Relaxed structures from a DFT study of these cases:
- a Si vacancy with added 2 H near the interface of pseudomorphic Si0.75Ge0.25 on Si(001)
- a Si vacancy near the interface of pseudomorphic Si0.75Ge0.25 on Si(001)

They can include metastable forms and reference structures, such as a clean host or a free molecule. Learned potentials proposed many of the starting structures, and made any amorphous part.

A periodic cell (Ge30H2Si209, charge +1, net moment 1 μB), relaxed in r2SCAN:
241
Lattice="12.174 0 0 0 12.174 0 0 0 32.9198" pbc="T T T"
Si 7.917 0.591 0.699
Si 11.566 1.845 0.704
Si 3.04 3.023 0.721
Si 6.683 4.278 0.701
Ge 10.347 5.466 0.725
Si 1.831 6.675 0.719
Si 5.472 7.916 0.716
Ge 9.124 9.127 0.724
Ge 0.63 10.301 0.702
Si 4.27 11.556 0.725
Ge 0.014 0.017 2.098
Si 3.661 1.207 2.09
Ge 7.312 2.436 2.093
Si 10.971 3.625 2.115
Si 2.409 4.842 2.071
Si 6.108 6.1 2.065
Si 9.753 7.301 2.127
Si 1.232 8.472 2.116
Si 4.858 9.729 2.096
Si 8.475 10.97 2.097
Ge 4.251 5.489 3.447
Si 7.913 6.703 3.446
Si 1.865 0.602 3.476
Si 5.471 1.79 3.469
Si 9.164 3.023 3.485
Si 0.605 4.267 3.468
Si 11.582 7.888 3.483
Si 3.042 9.128 3.474
Si 6.673 10.345 3.469
Ge 10.308 11.561 3.505
Si 3.613 7.311 4.848
Si 7.297 8.51 4.798
Si 10.975 9.703 4.835
Si 2.467 10.966 4.832
Si 6.089 12.17 4.846
Si 9.722 1.237 4.899
Ge 1.211 2.427 4.875
Ge 4.871 3.619 4.883
Ge 8.534 4.871 4.86
Si 0.006 6.07 4.862
Si 7.889 0.634 6.228
Si 1.824 6.676 6.23
Ge 5.482 7.878 6.21
Ge 9.137 9.075 6.209
Ge 0.621 10.361 6.228
Si 4.262 11.608 6.207
Si 11.536 1.82 6.274
Si 3.032 3.043 6.288
Si 6.709 4.247 6.267
Si 10.384 5.459 6.256
Si 0 0.022 7.645
Si 3.657 1.219 7.623
Si 7.304 2.433 7.624
Si 10.959 3.645 7.641
Si 2.429 4.871 7.627
Si 6.082 6.048 7.628
Si 9.724 7.244 7.622
Si 1.209 8.493 7.587
Ge 4.883 9.779 7.603
Ge 8.54 10.971 7.617
Si 1.833 0.625 8.991
Si 5.477 1.849 8.982
Si 9.127 3.025 8.998
Si 0.614 4.26 9.003
Si 4.263 5.44 8.989
Si 7.906 6.644 8.976
Ge 11.556 7.91 9.004
Ge 3.007 9.138 9.001
Si 6.712 10.349 9.002
Si 10.377 11.571 9.026
Ge 6.118 0.021 10.376
Si 9.732 1.208 10.37
Si 1.252 2.448 10.361
Si 4.867 3.641 10.381
Si 8.488 4.839 10.354
Si 0.026 6.071 10.384
Ge 3.659 7.264 10.406
Ge 7.316 8.499 10.375
Si 10.953 9.756 10.41
Si 2.377 10.981 10.372
Ge 11.59 1.793 11.747
Si 6.689 4.251 11.749
Ge 10.322 5.503 11.733
Si 7.952 0.622 11.786
Si 3.045 3.053 11.757
Si 1.81 6.669 11.79
Si 5.499 7.869 11.788
Si 9.138 9.155 11.777
Si 0.607 10.339 11.767
Ge 4.221 11.576 11.756
Si 3.614 1.239 13.14
Si 7.321 2.449 13.123
Si 2.445 4.862 13.15
Si 6.095 6.058 13.15
Si 9.698 7.331 13.136
Si 1.239 8.521 13.12
Ge 10.956 3.657 13.176
Ge 4.878 9.71 13.17
Si 8.531 10.965 13.152
Si 0.01 12.13 13.163
Si 1.831 0.576 14.509
Ge 5.476 1.826 14.519
Si 9.092 3.066 14.533
Si 0.644 4.258 14.525
Si 4.267 5.472 14.518
Si 7.905 6.696 14.518
Ge 11.554 7.941 14.502
Si 3.022 9.103 14.54
Si 6.726 10.355 14.538
Si 10.355 11.548 14.52
Ge 9.72 1.216 15.907
Ge 1.229 2.415 15.915
Si 4.867 3.675 15.914
Si 8.504 4.881 15.899
Ge 0.013 6.077 15.931
Si 3.662 7.292 15.892
Si 7.306 8.52 15.886
Si 10.95 9.759 15.924
Si 2.443 10.946 15.885
Si 6.088 12.15 15.913
Si 7.882 0.592 17.298
Si 11.557 1.826 17.311
Si 3.072 3.049 17.296
Si 6.69 4.266 17.271
Si 10.316 5.455 17.284
Si 1.873 6.696 17.292
Si 5.484 7.913 17.255
Si 9.118 9.127 17.261
Si 0.622 10.365 17.257
Si 4.26 11.555 17.263
Si 3.667 1.211 18.636
Si 7.291 2.434 18.637
Si 6.042 6.077 18.63
Si 9.616 7.267 18.611
Si 1.342 8.574 18.604
Si 4.91 9.746 18.625
Si 8.518 10.94 18.642
Si 0.022 12.172 18.646
Si 10.933 3.65 18.658
Si 2.433 4.867 18.656
H 10.689 7.64 19.573
H 0.257 8.214 19.554
Si 1.839 0.621 20.002
Si 5.48 1.82 20.011
Si 9.115 3.022 20.006
Si 0.589 4.283 19.994
Si 4.246 5.469 20.016
Si 7.843 6.664 20.003
Si 3.115 9.155 20.005
Si 6.711 10.343 20.011
Si 10.363 11.537 19.977
Si 9.738 1.197 21.375
Si 1.217 2.447 21.366
Si 4.869 3.645 21.372
Si 8.501 4.851 21.366
Si 3.662 7.308 21.366
Si 7.284 8.505 21.366
Si 2.461 10.97 21.361
Si 6.091 12.167 21.369
Si 0.026 6.001 21.485
Si 10.908 9.879 21.525
Si 7.915 0.589 22.732
Si 11.568 1.819 22.719
Si 3.042 3.047 22.731
Si 6.691 4.246 22.74
Si 10.315 5.469 22.738
Si 1.847 6.712 22.745
Si 5.475 7.905 22.746
Si 9.103 9.086 22.748
Si 0.658 10.333 22.74
Si 4.27 11.567 22.74
Si -0.001 0.003 24.098
Si 3.653 1.219 24.095
Si 7.305 2.42 24.097
Si 10.952 3.636 24.099
Si 2.442 4.864 24.103
Si 6.088 6.076 24.101
Si 9.735 7.284 24.122
Si 1.226 8.514 24.123
Si 4.867 9.735 24.099
Si 8.517 10.951 24.108
Si 1.834 0.603 25.458
Si 5.479 1.816 25.458
Si 9.127 3.025 25.461
Si 0.607 4.258 25.451
Si 4.267 5.47 25.465
Si 7.907 6.679 25.471
Si 11.566 7.903 25.467
Si 3.053 9.128 25.471
Si 6.69 10.332 25.466
Si 10.353 11.549 25.457
Si 9.742 1.204 26.824
Si 1.215 2.432 26.816
Si 4.874 3.64 26.822
Si 8.52 4.851 26.826
Si 0 6.076 26.826
Si 3.656 7.295 26.824
Si 7.304 8.51 26.827
Si 10.959 9.729 26.827
Si 2.438 10.954 26.825
Si 6.085 12.167 26.822
Si 7.911 0.596 28.181
Si 11.569 1.819 28.181
Si 3.048 3.034 28.178
Si 6.694 4.245 28.187
Si 10.346 5.463 28.182
Si 1.83 6.688 28.18
Si 5.48 7.9 28.183
Si 9.131 9.122 28.184
Si 0.614 10.341 28.182
Si 4.262 11.559 28.187
Si 3.653 1.213 29.547
Si 7.301 2.42 29.547
Si 10.958 3.643 29.549
Si 2.438 4.862 29.539
Si 6.082 6.073 29.543
Si 9.735 7.291 29.538
Si 1.223 8.515 29.542
Si 4.873 9.727 29.538
Si 8.522 10.949 29.546
Si 0.007 12.167 29.541
Si 1.829 0.6 30.906
Si 5.476 1.818 30.914
Si 9.127 3.029 30.905
Si 0.618 4.254 30.902
Si 4.258 5.468 30.909
Si 7.906 6.686 30.897
Si 11.566 7.898 30.889
Si 3.054 9.116 30.902
Si 6.693 10.34 30.902
Si 10.354 11.565 30.898
Si 10.955 9.726 32.232
Si 9.745 1.209 32.272
Si 1.222 2.428 32.267
Si 4.859 3.645 32.276
Si 8.499 4.857 32.25
Si 0.021 6.087 32.256
Si 3.651 7.294 32.277
Si 7.278 8.506 32.254
Si 2.473 10.951 32.252
Si 6.087 12.162 32.271

A periodic cell (Ge30H2Si209, charge +2), relaxed in r2SCAN:
241
Lattice="12.174 0 0 0 12.174 0 0 0 32.9198" pbc="T T T"
Si 7.92 0.605 0.693
Si 11.569 1.86 0.697
Si 3.045 3.039 0.718
Si 6.688 4.293 0.696
Ge 10.352 5.479 0.718
Si 1.835 6.69 0.712
Si 5.475 7.931 0.71
Ge 9.127 9.14 0.717
Ge 0.632 10.316 0.695
Si 4.273 11.57 0.721
Ge 0.013 0.035 2.093
Si 3.661 1.224 2.087
Ge 7.313 2.453 2.09
Si 10.973 3.643 2.111
Si 2.41 4.861 2.067
Si 6.109 6.119 2.062
Si 9.754 7.318 2.123
Si 1.232 8.49 2.111
Si 4.859 9.746 2.092
Si 8.475 10.987 2.092
Ge 4.258 5.5 3.443
Si 7.921 6.713 3.442
Si 1.87 0.611 3.47
Si 5.478 1.8 3.465
Si 9.171 3.033 3.479
Si 0.613 4.278 3.464
Si 11.589 7.896 3.478
Si 3.046 9.137 3.468
Si 6.677 10.356 3.463
Ge 10.314 11.57 3.497
Si 6.092 0.008 4.844
Si 3.616 7.325 4.846
Si 7.301 8.525 4.797
Si 10.977 9.716 4.832
Si 2.468 10.978 4.829
Si 9.725 1.25 4.896
Ge 1.214 2.44 4.871
Ge 4.875 3.634 4.881
Ge 8.538 4.885 4.858
Si 0.011 6.084 4.861
Si 7.897 0.64 6.223
Si 1.833 6.683 6.229
Ge 5.491 7.882 6.205
Ge 9.147 9.081 6.205
Ge 0.628 10.366 6.224
Si 4.269 11.612 6.202
Si 11.544 1.825 6.269
Si 3.04 3.047 6.283
Si 6.718 4.253 6.263
Si 10.394 5.465 6.253
Si 0.004 0.03 7.643
Si 3.662 1.226 7.621
Si 7.312 2.443 7.623
Si 10.967 3.652 7.64
Si 2.435 4.879 7.626
Si 6.088 6.058 7.627
Si 9.73 7.253 7.621
Si 1.214 8.503 7.588
Ge 4.885 9.786 7.601
Ge 8.545 10.98 7.617
Si 1.842 0.626 8.987
Si 5.488 1.851 8.976
Si 9.14 3.026 8.995
Si 0.625 4.261 9.002
Si 4.274 5.442 8.985
Si 7.919 6.645 8.976
Ge 11.568 7.911 9.006
Ge 3.018 9.14 9.003
Si 6.722 10.348 8.997
Si 10.387 11.572 9.025
Ge 6.122 0.024 10.371
Si 9.738 1.213 10.372
Si 1.26 2.45 10.363
Si 4.876 3.645 10.379
Si 8.5 4.841 10.354
Si 0.035 6.073 10.388
Ge 3.664 7.266 10.408
Ge 7.325 8.504 10.376
Si 10.959 9.761 10.414
Si 2.382 10.989 10.375
Ge 11.602 1.791 11.748
Si 6.704 4.245 11.744
Ge 10.335 5.5 11.737
Si 7.958 0.616 11.783
Si 3.06 3.053 11.755
Si 1.822 6.665 11.795
Si 5.512 7.869 11.785
Si 9.149 9.156 11.782
Si 0.618 10.34 11.77
Ge 4.232 11.58 11.755
Si 3.628 1.247 13.146
Si 7.318 2.44 13.122
Si 6.106 6.054 13.14
Si 9.706 7.332 13.139
Si 1.249 8.523 13.123
Ge 10.961 3.654 13.182
Si 2.452 4.856 13.156
Ge 4.888 9.715 13.164
Si 8.539 10.971 13.16
Si 0.018 12.135 13.169
Si 1.847 0.587 14.509
Ge 5.488 1.824 14.542
Si 9.096 3.045 14.526
Si 0.654 4.246 14.534
Si 4.288 5.464 14.512
Si 7.91 6.692 14.512
Ge 11.567 7.939 14.503
Si 3.04 9.107 14.535
Si 6.733 10.359 14.541
Si 10.368 11.553 14.53
Ge 9.732 1.221 15.93
Ge 1.228 2.408 15.939
Si 4.862 3.678 15.934
Si 8.49 4.86 15.875
Ge 0.016 6.073 15.929
Si 3.688 7.29 15.871
Si 7.306 8.519 15.877
Si 10.963 9.761 15.924
Si 2.468 10.96 15.872
Si 6.107 12.148 15.937
Si 10.301 5.42 17.245
Si 9.12 9.122 17.243
Si 0.65 10.39 17.232
Si 7.913 0.574 17.33
Si 3.063 3.067 17.325
Si 6.698 4.259 17.282
Si 1.904 6.7 17.258
Si 5.494 7.916 17.259
Si 4.271 11.565 17.277
Si 11.567 1.823 17.355
Si 9.598 7.232 18.545
Si 1.38 8.589 18.537
Si 6.049 6.08 18.636
Si 4.916 9.75 18.635
Si 3.663 1.223 18.651
Si 7.306 2.427 18.652
Si 10.943 3.675 18.68
Si 2.405 4.902 18.675
Si 8.565 10.911 18.67
Si 0.015 12.143 18.675
H 10.74 7.564 19.427
H 0.244 8.2 19.398
Si 1.819 0.683 20.017
Si 5.487 1.827 20.019
Si 9.149 2.972 20.024
Si 0.523 4.5 20.046
Si 4.241 5.496 20.018
Si 7.866 6.649 20.004
Si 3.102 9.187 20.005
Si 6.732 10.331 20.015
Si 10.446 11.328 20.045
Si 9.785 1.091 21.354
Si 1.176 2.564 21.352
Si 4.866 3.666 21.369
Si 8.527 4.832 21.37
Si 3.648 7.339 21.374
Si 7.316 8.496 21.377
Si 2.434 11.004 21.371
Si 6.102 12.165 21.368
Si 12.064 6.42 21.457
Si 11.075 9.414 21.458
Si 7.937 0.586 22.725
Si 11.57 1.832 22.712
Si 3.031 3.076 22.721
Si 6.699 4.258 22.734
Si 10.326 5.516 22.747
Si 5.484 7.918 22.739
Si 0.639 10.328 22.748
Si 4.271 11.579 22.732
Si 1.823 6.762 22.752
Si 9.148 9.084 22.754
Si 0.007 0.008 24.08
Si 3.647 1.238 24.078
Si 7.314 2.427 24.079
Si 10.954 3.66 24.077
Si 2.421 4.897 24.084
Si 6.084 6.089 24.097
Si 4.876 9.751 24.095
Si 8.536 10.945 24.092
Si 9.702 7.291 24.155
Si 1.255 8.553 24.155
Si 1.835 0.617 25.446
Si 5.483 1.833 25.438
Si 9.132 3.052 25.445
Si 0.605 4.274 25.444
Si 4.257 5.492 25.45
Si 10.36 11.571 25.447
Si 7.887 6.69 25.495
Si 11.568 7.922 25.464
Si 3.079 9.152 25.493
Si 6.707 10.35 25.453
Si 6.086 0.011 26.806
Si 9.742 1.228 26.807
Si 1.217 2.448 26.804
Si 4.868 3.658 26.803
Si 8.512 4.862 26.829
Si 12.172 6.095 26.82
Si 3.663 7.311 26.828
Si 7.295 8.533 26.831
Si 10.96 9.752 26.82
Si 2.443 10.982 26.826
Si 7.914 0.619 28.167
Si 11.571 1.838 28.17
Si 3.049 3.052 28.167
Si 6.688 4.259 28.182
Si 10.347 5.481 28.177
Si 1.831 6.704 28.176
Si 5.482 7.919 28.191
Si 9.134 9.144 28.178
Si 0.617 10.361 28.176
Si 4.271 11.583 28.183
Si 0.006 0.015 29.534
Si 3.654 1.237 29.541
Si 7.296 2.436 29.541
Si 10.957 3.661 29.542
Si 2.439 4.88 29.532
Si 6.082 6.09 29.542
Si 9.734 7.312 29.532
Si 1.222 8.536 29.535
Si 4.869 9.75 29.537
Si 8.519 10.973 29.536
Si 1.833 0.619 30.899
Si 5.478 1.835 30.912
Si 9.129 3.046 30.896
Si 0.622 4.27 30.895
Si 4.26 5.485 30.905
Si 7.911 6.703 30.893
Si 11.569 7.916 30.883
Si 3.054 9.135 30.898
Si 6.696 10.36 30.895
Si 10.354 11.584 30.889
Si 8.499 4.875 32.246
Si 0.021 6.106 32.249
Si 7.276 8.526 32.248
Si 10.953 9.748 32.226
Si 2.471 10.973 32.248
Si 6.085 0.007 32.269
Si 9.742 1.229 32.265
Si 1.222 2.449 32.262
Si 4.859 3.664 32.273
Si 3.651 7.314 32.272

A periodic cell (Ge30H2Si209, charge +2), relaxed in r2SCAN:
241
Lattice="12.174 0 0 0 12.174 0 0 0 32.9198" pbc="T T T"
Si 7.915 0.597 0.698
Si 11.563 1.852 0.704
Si 3.039 3.031 0.723
Si 6.682 4.285 0.702
Ge 10.345 5.471 0.724
Si 1.829 6.682 0.718
Si 5.47 7.922 0.714
Ge 9.122 9.132 0.723
Ge 0.629 10.307 0.701
Si 4.268 11.563 0.726
Ge 0.01 0.025 2.098
Si 3.658 1.215 2.092
Ge 7.309 2.443 2.094
Si 10.968 3.633 2.117
Si 2.407 4.851 2.072
Si 6.105 6.109 2.067
Si 9.75 7.309 2.128
Si 1.228 8.48 2.117
Si 4.855 9.736 2.096
Si 8.471 10.977 2.098
Ge 4.252 5.492 3.448
Si 7.914 6.706 3.447
Si 1.865 0.605 3.475
Si 5.472 1.793 3.47
Si 9.164 3.025 3.485
Si 0.606 4.271 3.469
Si 11.583 7.889 3.483
Si 3.042 9.13 3.474
Si 6.672 10.347 3.468
Ge 10.308 11.562 3.503
Si 6.088 -0.001 4.847
Si 7.296 8.515 4.801
Si 10.973 9.707 4.836
Si 2.465 10.97 4.832
Si 9.721 1.241 4.9
Ge 1.21 2.431 4.876
Ge 4.87 3.625 4.884
Ge 8.533 4.876 4.862
Si 0.005 6.075 4.864
Si 3.612 7.316 4.85
Si 7.891 0.633 6.227
Si 1.826 6.676 6.232
Ge 5.484 7.876 6.21
Ge 9.14 9.074 6.209
Ge 0.623 10.359 6.228
Si 4.263 11.607 6.207
Si 11.538 1.818 6.274
Si 3.034 3.041 6.287
Si 6.711 4.246 6.268
Si 10.386 5.458 6.256
Si 0 0.022 7.646
Si 3.657 1.219 7.625
Si 7.306 2.434 7.625
Si 10.96 3.644 7.643
Si 2.43 4.871 7.629
Si 6.082 6.048 7.631
Si 9.724 7.244 7.623
Si 1.21 8.494 7.589
Ge 4.882 9.78 7.605
Ge 8.54 10.972 7.619
Si 1.837 0.62 8.992
Si 5.481 1.845 8.983
Si 9.131 3.021 8.998
Si 0.617 4.255 9.004
Si 4.266 5.435 8.99
Si 7.91 6.64 8.978
Ge 11.56 7.905 9.005
Ge 3.011 9.134 9.004
Si 6.716 10.345 9.002
Si 10.381 11.566 9.027
Ge 6.119 0.018 10.377
Si 9.733 1.205 10.372
Si 1.253 2.443 10.364
Si 4.868 3.637 10.385
Si 8.491 4.835 10.355
Si 0.028 6.067 10.386
Ge 3.66 7.26 10.409
Ge 7.318 8.496 10.377
Si 10.954 9.753 10.412
Si 2.379 10.978 10.376
Ge 11.594 1.786 11.749
Ge 10.325 5.497 11.735
Si 7.955 0.615 11.788
Si 3.048 3.045 11.76
Si 6.694 4.245 11.75
Si 1.813 6.662 11.793
Si 5.504 7.863 11.79
Si 9.142 9.149 11.78
Si 0.611 10.332 11.769
Ge 4.227 11.57 11.76
Si 3.615 1.233 13.146
Si 7.32 2.442 13.124
Si 9.7 7.325 13.138
Si 1.241 8.515 13.123
Ge 10.957 3.651 13.178
Si 2.446 4.855 13.153
Si 6.1 6.052 13.15
Ge 4.882 9.703 13.175
Si 8.533 10.96 13.156
Si 0.01 12.124 13.166
Si 1.833 0.569 14.514
Ge 5.48 1.82 14.525
Si 9.095 3.056 14.533
Si 0.647 4.249 14.528
Si 4.272 5.465 14.518
Si 7.909 6.69 14.521
Ge 11.557 7.934 14.504
Si 3.026 9.099 14.543
Si 6.732 10.348 14.546
Si 10.358 11.541 14.526
Ge 9.72 1.211 15.912
Ge 1.228 2.407 15.92
Si 4.866 3.67 15.917
Si 8.501 4.871 15.896
Ge 0.013 6.071 15.931
Si 3.669 7.285 15.888
Si 7.312 8.512 15.894
Si 10.953 9.751 15.928
Si 2.445 10.94 15.89
Si 6.091 12.144 15.918
Si 7.887 0.586 17.305
Si 11.559 1.817 17.317
Si 3.072 3.044 17.299
Si 6.691 4.261 17.273
Si 10.315 5.443 17.279
Si 1.879 6.69 17.284
Si 5.486 7.91 17.258
Si 9.126 9.121 17.271
Si 0.622 10.36 17.26
Si 4.262 11.553 17.267
Si 3.668 1.208 18.639
Si 7.29 2.43 18.639
Si 6.042 6.074 18.63
Si 9.619 7.249 18.611
Si 1.347 8.564 18.597
Si 4.912 9.744 18.627
Si 10.928 3.643 18.659
Si 2.434 4.867 18.654
Si 8.526 10.935 18.651
Si 0.016 12.161 18.652
H 0.261 8.181 19.537
H 10.704 7.584 19.578
Si 1.835 0.626 20
Si 5.479 1.82 20.013
Si 9.117 3.011 20.01
Si 0.583 4.302 19.993
Si 4.245 5.471 20.015
Si 7.843 6.662 20.005
Si 3.112 9.162 20.003
Si 6.713 10.342 20.012
Si 10.374 11.505 19.997
Si 9.739 1.182 21.372
Si 1.213 2.452 21.371
Si 4.867 3.648 21.37
Si 8.496 4.846 21.362
Si 3.667 7.315 21.361
Si 7.287 8.506 21.368
Si 2.455 10.974 21.364
Si 6.091 12.167 21.369
Si 0.027 5.992 21.52
Si 10.934 9.796 21.501
Si 7.915 0.59 22.733
Si 11.564 1.821 22.717
Si 3.04 3.055 22.728
Si 6.687 4.25 22.741
Si 10.298 5.484 22.742
Si 1.851 6.745 22.746
Si 5.477 7.912 22.747
Si 9.108 9.094 22.747
Si 0.651 10.336 22.737
Si 4.268 11.573 22.738
Si 12.17 0.004 24.095
Si 3.649 1.224 24.093
Si 7.301 2.424 24.094
Si 10.954 3.639 24.097
Si 2.43 4.87 24.095
Si 6.086 6.083 24.1
Si 9.725 7.297 24.128
Si 1.224 8.533 24.132
Si 4.864 9.742 24.099
Si 8.515 10.954 24.108
Si 1.83 0.612 25.454
Si 5.477 1.825 25.456
Si 9.121 3.037 25.456
Si 0.602 4.271 25.451
Si 4.261 5.486 25.459
Si 7.901 6.686 25.476
Si 11.561 7.913 25.468
Si 3.054 9.14 25.477
Si 6.688 10.341 25.464
Si 10.35 11.555 25.454
Si 6.08 0.002 26.82
Si 9.74 1.214 26.819
Si 1.21 2.44 26.814
Si 4.864 3.65 26.814
Si 8.514 4.86 26.827
Si 12.169 6.088 26.827
Si 3.652 7.305 26.825
Si 7.299 8.52 26.827
Si 10.956 9.74 26.828
Si 2.434 10.967 26.827
Si 7.908 0.607 28.177
Si 11.566 1.829 28.179
Si 3.043 3.044 28.175
Si 6.688 4.256 28.184
Si 10.343 5.472 28.183
Si 1.826 6.698 28.181
Si 5.478 7.909 28.183
Si 9.127 9.133 28.183
Si 0.611 10.351 28.182
Si 4.259 11.572 28.188
Si 0.003 0.004 29.541
Si 3.649 1.225 29.548
Si 7.293 2.43 29.544
Si 10.953 3.653 29.55
Si 2.432 4.872 29.538
Si 6.077 6.083 29.543
Si 9.73 7.302 29.538
Si 1.219 8.526 29.543
Si 4.868 9.738 29.537
Si 8.519 10.961 29.544
Si 1.826 0.611 30.907
Si 5.473 1.827 30.915
Si 9.123 3.038 30.903
Si 0.615 4.262 30.902
Si 4.254 5.476 30.909
Si 7.904 6.695 30.896
Si 11.563 7.908 30.889
Si 3.052 9.126 30.901
Si 6.69 10.35 30.899
Si 10.351 11.574 30.896
Si 10.95 9.737 32.233
Si 9.739 1.219 32.271
Si 1.218 2.438 32.269
Si 4.855 3.655 32.277
Si 8.494 4.867 32.251
Si 0.016 6.097 32.256
Si 3.646 7.303 32.276
Si 7.274 8.517 32.253
Si 2.47 10.962 32.253
Si 6.082 12.171 32.272
